## bimolecular gas-phase abstraction step NH2 + Al(CH3)3 → NH3 + Al(CH2)(CH3)2
ωB97M-V//ωB97X-D3(BJ) results
298 K reaction enthalpy: -36.5 kJ mol⁻¹
ΔGr at 1 bar and 100 °C: -39.2 kJ mol⁻¹
ΔGr at 1 bar and 200 °C: -40.3 kJ mol⁻¹
ΔGr at 1 bar and 300 °C: -41.5 kJ mol⁻¹
ΔGr at 1 bar and 400 °C: -42.8 kJ mol⁻¹

## hydroxylated monoclinic ZrO2(-111), with 4.5 bridging OH per nm², surface Zr atom (bonded to 6 O, and to N of the adsorbate; 1.4 Å below the adsorbate-free surface's top heavy atom; one of 2 alike) beside intact adsorbed Ti(NMe2)4, coverage 0.75 per nm²
HSE06 ΔSCF on r2SCAN+rVV10 geometries results
remark: its lab check passed, but had no case like this; its calibration, in a metal, may not carry over; a bond of the surface opens; less sure for a transition metal in a compound
Zr 3d5/2 core-level binding energy (CLBE, from the surface's pre-adsorption vacuum level, aligned to one measured peak): 185.84 eV

## zinc-blende GaAs (F-43m, No. 216), Bi substituting for Ga (Bi_Ga), in its lowest form at each charge
DFT-HSE06 results
ΔEf (q = 0) at a hydrostatic volume change ΔV/V0 = -1.5%: 161 meV
ΔEf (q = 0) at a hydrostatic volume change ΔV/V0 = +1.5%: -157 meV
ΔE_form (-2% biaxial strain, (001) plane, q = 0): 230 meV
ΔE_form (+2% biaxial strain, (001) plane, q = 0): -254 meV
ΔEf (q = 0) at -1% strain under uniaxial stress along [110]: 54 meV
ΔEf (q = 0) at +1% strain under uniaxial stress along [110]: -66 meV

## gaseous SbMe2(NEtMe), name: (ethylmethylamido)dimethylantimony
binary-encounter-Bethe (BEB) theory on Hartree-Fock orbitals with an ωB97M-V threshold results
remark: not checked against measurements
total ionization cross section at an incident electron energy of 8 eV: 0.0517 Å²
total ionization cross section at an incident electron energy of 10 eV: 0.772 Å²
total ionization cross section at an incident electron energy of 12 eV: 1.72 Å²
total ionization cross section at an incident electron energy of 15 eV: 3.62 Å²
total ionization cross section at an incident electron energy of 20 eV: 8.28 Å²
total ionization cross section at an incident electron energy of 30 eV: 14.9 Å²

## ScBr3 + TiCl4 → ScBr2Cl + TiBrCl3 (gas-phase ligand exchange)
PBE0-D3(BJ)//ωB97X-D3(BJ) results
remark: not checked against measurements
298 K reaction enthalpy: 0.4 kJ mol⁻¹

## amorphous SiO2 on amorphous InGaZnO4 (model 2), O atom (bonded to 1 Si at 1.64 Å, 1 In at 2.11 Å and 1 Zn at 2.18 Å; 2.9 Å from the defect's centre; 0.4 Å into the amorphous InGaZnO4 from the interface) at N on O's site with added H (charge 0; 0.6 Å into the amorphous InGaZnO4 from the interface) in a stack
PBEsol ΔSCF on HSE06 geometries results
remark: atoms' shifts narrowly missed their lab check; one small model of the interface
ΔEB(O 1s) referenced to the average line position inside the a-InGaZnO4 layer without the defect: 0.61 eV
initial-state term of the O 1s XPS chemical shift, measured from the mean peak position within the amorphous InGaZnO4 layer of the model without the defect: -0.06 eV
final-state shift ΔEFS(O 1s) vs. the mean line inside a-InGaZnO4 without the defect: 0.67 eV

## α-quartz SiO2 (P3221), N on O's site next to interstitial Li, net spin 1 μB at charge -1 and 0 μB at charge -2, in a metastable form at charge -2
DFT-r2SCAN results
remark: one charge is never the lowest (negative U); the pair isn't bound at some charges; one vibration describes it poorly; such barriers missed their lab check, and real ones can be far lower
Eb,n (classical, CC diagram, q = -1 before capture): 0.52 eV

## diffusion of the Sc self-interstitial along the Σ3 (112)[1-10] symmetric tilt grain boundary in L12 Al3Sc
RPBE results
remark: not checked against measurements; a path might leave an antisite behind; may depend on the cell's width
migration energy along [11-1]: 2.58 eV

## Rh(CH2CHCH2)3 on H-precovered Rh(111) (5.1 H/nm²), 1.57 nm² cell
rev-vdW-DF2 results
adsorbate C–H bond length: 1.24 Å

## Br-capped Si(100)-(2×1) dimer surface, one Br per dimer atom, after F substitution of 0.8 Br per square nanometre, 1.18 nm² cell
RPBE//r2SCAN+rVV10 results
remark: r2SCAN+rVV10 missed its lab check on level shifts
vacuum level shift relative to the unmodified surface, referenced to the electrostatic potential deep in the slab: 0.08 eV

## aqueous ligand substitution [B(H3SiO4)(OH)2] + H4SiO4 → [B(H3SiO4)2(OH)] + H2O, ligand, in any protonation state: silicate
ωB97M-V/SMD//B3LYP-D4 with 12 explicit outer waters results
remark: not checked against measurements, and ωB97M-V/SMD's mean absolute error on binding constants is 2.5 log units
logarithmic equilibrium constant log K at 25 °C: -2.1
standard Gibbs free energy change for the reaction at 25 °C: 11.8 kJ mol⁻¹

## tetragonal HfSiO4 (I41/amd, No. 141), Ni substituting for Hf (Ni_Hf), net spin 3 μB at charge -1 and 2 μB at charge -2
DD-r2SCAN results
trap level Et − Ev (2−/−): 2.07 eV
trap depth Ec − Et (2−/−): 6.51 eV

## clean (110) surface of InP, O atom (bonded to 2 H, and to In of the surface) of intact adsorbed H2O, coverage 0.68 per nm²
r2SCAN+rVV10 results
O–H bond length: 0.98 Å
O(adsorbate)-In(surface) bond distance: 2.35 Å
Δz above the uppermost heavy atom of the adsorbate-free surface: 1.1 Å

## reaction Zr(cyclo[C(CH3)CHCCHCH])(MeCp)* → Zr(MeCp)* + cyclo[C(CH3)CHCCHCH]* on Al-terminated D023-ZrAl3(110)
harmonic transition-state theory on r2SCAN+rVV10//rev-vdW-DF2 results
remark: the same calculation in rev-vdW-DF2 missed its lab check on barriers; the saddle has no imaginary mode on a rigid slab; the barrier may be too low, as DFT didn't follow the whole path; DFT didn't follow the whole path
log10 of the reverse rate constant in s⁻¹ at 300 °C, per site at unit coverages: 4.0

## Pd on W's site in amorphous Ru46W28N26, mean over sites
DFT-r2SCAN results
remark: not checked against measurements; a learned potential made the glass; only 2 sites gave a value; sites were chosen for an easy hop of the host's atom
vacancy binding energy, Eb, with a neighbouring W vacancy (positive if attractive): -0.11 eV

## cubic BN (F-43m, No. 216), PKA on the B sublattice, bonded to 4 N, 184-atom cell at 0 K, kicked along [0.34 0.92 -1], 49° from pointing at a bonded neighbour, on a line that passes 0.6 Å from the B atom 2.5 Å ahead
r2SCAN molecular dynamics results
remark: not checked against measurements
Ed (any lasting lattice damage): 70.8 eV
displacement threshold Td for generating any Frenkel pair: 70.8 eV

## Mg-doped GaAlAs2 (P-4m2, 3.12% of Al sites substituted, 3.4×10²⁰ cm⁻³), ordered alloy, periodic array of neutral dopants, at the undoped r2SCAN lattice, no spin-orbit coupling
LAK on r2SCAN geometries results
remark: not checked against measurements
EV − EF (undoped host with the same number of holes in jellium): 0.120 eV

## tetragonal MoSi2 (molybdenum silicide) (I4/mmm, No. 139), decohesion at a (001) layer of vanadium atoms substituting for molybdenum, C11b structure, 2.44 V per nm² or 1 per 4 primitive cells of the plane, neutral cell, cut between atomic planes 1.33 Å apart, with Si outermost on both sides
DFT-r2SCAN results
decohesion energy without relaxation at a separation of 0.25 Å beyond the equilibrium interplanar spacing: 0.389 J/m^2
decohesion energy without relaxation at a separation of 0.45 Å beyond the equilibrium interplanar spacing: 1.005 J/m^2
decohesion energy without relaxation at a separation of 0.58 Å beyond the equilibrium interplanar spacing: 1.450 J/m^2
decohesion energy without relaxation at a separation of 0.65 Å beyond the equilibrium interplanar spacing: 1.691 J/m^2
decohesion energy without relaxation at a separation of 0.9 Å beyond the equilibrium interplanar spacing: 2.513 J/m^2
decohesion energy without relaxation at a separation of 1.4 Å beyond the equilibrium interplanar spacing: 3.777 J/m^2

## clean Mo(110) surface, band of the Si-H stretch of SiH bonded to three Mo (2 modes per cell) at the reacting site after the step Si2H6 → SiH3* + SiH3*, 1.1 nm² cell
rev-vdW-DF2 results
remark: such values missed their lab check in r2SCAN+rVV10; the product may have lower forms
harmonic vibrational frequency (intensity-weighted average): 2124 cm⁻¹

## amorphous mixed oxide of indium, gallium and zinc in the atomic proportions 5:1:6, O atom (bonded to 1 In, 1 Ga and 1 Zn; 3.03 Å from the defect) at an O vacancy holding one H (charge +1; as H on metal; the missing O was bonded to 2 In and 2 Zn; nearest metals Zn at 2.0 Å, In at 2.1 Å, In at 2.1 Å, Ga at 3.7 Å and Ga at 3.7 Å)
LAK on r2SCAN geometries results
remark: such values missed their lab check; a learned potential made the glass; includes a lasting rearrangement of the glass
¹⁷O quadrupole coupling constant (C_Q): 3.26 MHz

## Ga-Zn-O in the amorphous phase (Ga:Zn at. ratio 1:1), Zn atom (bonded to 4 O; 3.55 Å from the defect) at an O vacancy (charge +2; the missing O was bonded to 3 Ga; nearest metals Ga at 1.8 Å, Ga at 1.8 Å, Ga at 2.3 Å, Zn at 3.3 Å and Zn at 3.4 Å)
DFT-r2SCAN results
remark: such values missed their lab check; a learned potential made the glass; includes a lasting rearrangement of the glass
⁶⁷Zn NMR quadrupolar coupling parameter C_Q: 21.5 MHz
quadrupolar asymmetry parameter ηQ: 0.83

## hydroxylated monoclinic HfO2 (-111) facet with 2.3 terminal OH and 2.3 μ-OH groups per nm², C atom (in C10H24N3W; bonded to 3 H and C; 4.8 Å above the adsorbate-free surface's top heavy atom; one of 3 alike) of the adsorbed product of the step O-H* + W(NtBu)2(NMe2)2 → O-W(NtBu)2(NMe2)* + HNMe2, coverage 0.76 per nm²
r2SCAN+rVV10 results
remark: the product may have lower forms
C–H bond length: 1.09 Å
d(C–C): 1.53 Å

## initially bare Y2O3(111) slab in the bixbyite structure with 1.5 O/nm² removed and 2 Br added in place of each, removal of one surface atom as YBr3(g), 1.94 nm² cell
RPBE//r2SCAN+rVV10 results
remark: not checked against measurements; an upper bound
energy of removal at the most favourable site found, using surface ligands where any are needed: 5.24 eV

## wet-etch step in which HF in water breaks the Si-O bond of the SiO2 cluster model Si(OH)2F-OSi(OH)3, 1 further explicit water, etchant at 1 mol/L, associative path
DLPNO-CCSD(T)/CBS//B3LYP-D4 plus ωB97M-V/SMD solvation results
remark: this method missed its lab check; in ωB97M-V/SMD it lies below a neighboring minimum, so is no barrier from that side
ΔG of TS2 vs. separated reactants (H transfer, 25 °C): 34.6 kJ mol⁻¹

## otherwise clean AlN(10-10), reaction GaCl2* → GaCl* + Cl* (decomposition of an adsorbed fragment; the group's Cl moves to a surface Al atom that is three or more bonds from its site, and its Ga atom bonds to a surface N atom that is two bonds from its site) at two bonded surface atoms (Al-H and N-GaCl2), 1.23 nm² cell
r2SCAN+rVV10 results
remark: the surface rearranged as it relaxed
change in the supercell dipole moment along the outward surface normal from the pre-reaction surface to the TS: -0.01 e Å
Δμz (outward), adsorbed-product state minus pre-step surface: 0.02 e Å

## monoclinic Ga2O3, Zn-Si pair (Zn_Ga–Si_Ga), charge 0, at a 4-fold site of Ga, C1 symmetry, local vibrational mode: the 2nd highest of 4, mainly a stretch of O-Si
HSE06 at r2SCAN's lattice results
remark: its lab check passed, but had no case like this
harmonic frequency: 883 cm⁻¹

## atomic Co adsorbed on Al/Co-terminated CoAl(110) precovered with 2.2 I per nm², 0.91 nm² cell
RPBE//rev-vdW-DF2 results
remark: the same calculation in rev-vdW-DF2 missed its lab check on clean surfaces; may include the slab's own magnetism; the program warned about an electronic state
shift in adsorption energy vs. the clean surface (positive if weaker): 0.09 eV

## HfO2/SiO2 on Si0.75Ge0.25(001) strained to Si, Si atom (bonded to 1 O at 1.66 Å, 2 Ge at 2.35 to 2.36 Å and 1 Si at 2.42 Å; bonded to the added O; 0.7 Å into the Si0.75Ge0.25 from the Si0.75Ge0.25/SiO2 interface at the channel's lower face) at a Si dangling bond (backed by two Ge and one Si) with added OH (charge 0; 0.3 Å into the amorphous SiO2 from the Si0.75Ge0.25/SiO2 interface at the channel's lower face) in a stack
HSE06 ΔSCF results
remark: atoms' shifts narrowly missed their lab check; one small model of the interface; the alloy is an ordered stand-in; the frozen core made Si's shifts 12% too large in test molecules
Si 2p CLS vs. the mean BE in the defect-free Si0.75Ge0.25 interior: 0.79 eV

## third transition state in the aqueous cleavage of the B-N bond of B(NH2)2-NHB(NH2)2 (a cluster model of boron nitride) by acid hydrolysis with H3O⁺, 3 further explicit waters, etchant at 1 mol/L, associative path; at this point: H transfer
B3LYP-D4/C-PCM results
B–N distance to the leaving group: 1.519 Å
unsigned wavenumber of the imaginary mode: 1003 cm⁻¹

## zinc blende ZnO doped with 16.7% Ca on the cation sites, stress-free, one quasi-random Zn40Ca8O48 cell
DFT-r2SCAN results
remark: not checked against measurements
lattice parameter a: 4.649 Å

## hydroxylated α-Al2O3(0001) (15.3 bridging OH/nm²), C atom (in a molecule with no bond to the surface; bonded to O and Ru; one of 3 alike) of intact adsorbed tricarbonyl(2,3-dimethylbutadiene)ruthenium, coverage 0.73 per nm²
HSE06 ΔSCF on r2SCAN+rVV10 geometries results
remark: its lab check passed, but had no case like this
C 1s core-level binding energy (CLBE, from the surface's pre-adsorption vacuum level, aligned to one measured peak): 292.23 eV

## hexagonal La2O3, vacancy-Zr pair (V_O–Zr_La), charge -2, spin 3/2, on the O site with 4 La at a mean 2.39 Å, about C3v symmetry, nucleus: La with 6 O at 2.39 to 2.99 Å, with the most spin, mean of 3 alike
DFT-HSE06 results
remark: hardly checked against measurements for such a metal; the orbital term is left out, and may be large; the isotropic part lacks core polarization
¹³⁹La A-tensor principal component (smallest in magnitude): 56.6 MHz
lanthanum-139 principal hyperfine constant A2 (second largest in magnitude): 62.3 MHz
eigenvalue of the ¹³⁹La hyperfine interaction tensor with the largest absolute value: 76.6 MHz